First-principles data

Formula, Space group, Case, Method, Remark, Result
α-SnO, P4/nmm, "F on O's site next to K on Sn's site, charge 0", r²SCAN, -, average net Bader charge of 2 oxygen atoms at a distance of 2.4 Å from the defect centre -1.30 e; q_Bader(Sn) for one atom 2.9 Å from the defect center 1.34 e; average net Bader charge of 2 tin atoms at a distance of 3.0 Å from the defect centre 1.33 e; q_Bader(O) for one atom 3.1 Å from the defect center -1.31 e; average net Bader charge of 2 oxygen atoms at a distance of 3.4 Å from the defect centre -1.31 e; average net Bader charge of 2 tin atoms at a distance of 3.8 Å from the defect centre 1.31 e
BPSG dielectric containing three boron and two phosphorus atoms per 14 silicon atoms (represented by Si28B6P4O75), -, "reaction P=O + H2 → P(H)-OH of one molecule with one P=O bond, at one 1.46 Å bond picked for a low transition state, with the attacked P bonded to O at 1.46, O at 1.56, O at 1.57 and O at 1.58 Å, and the double bond's O to 1 P, in the product", r2SCAN+rVV10, the glass is a bond-switching model, net Bader charge of the phosphorus atom under attack 3.57 e; Bader charge on the O atom of the double bond -1.44 e; QTAIM charge of the molecule's attacking H atom -0.56 e; q_Bader(transferred H) 0.70 e